{"compound": "La2ScAlO6", "space_group": "R-3", "system": "+1.6% biaxial strain in the (0001) plane, other dimensions held", "method": "GGA-PBEsol", "lowest optical phonon at the zone centre (negative if imaginary) [cm⁻¹]": 46.12, "mean electronic relative permittivity": 4.962, "long-wavelength refractive index (mean over directions)": 2.228, "birefringence (extraordinary less ordinary index)": -0.082}
{"compound": "YSc₂InN₄", "space_group": "I4̄m2", "method": "optB88-vdW", "lowest optical phonon at the zone centre (negative if imaginary) [cm⁻¹]": 134.8}